Simulation summary

Q: What does GGA-PBE give for EuY2Te4 (space group R-3m)?
A: The total magnetic moment per atom is 1.00 μ_B/atom.

Q: What does r²SCAN give for Si3O4F4 (space group I-42d)?
A: The total magnetic moment per atom is 0.00 μ_B/atom.

Task: estimate the r²SCAN result for Y2CI (space group P63/mmc).
Answer: total magnetic moment per atom 0.00 μ_B/atom

Task: estimate the r²SCAN result for ZrMn6Ge5Si (space group P-6m2).
Answer: calculated bandgap 0.00 eV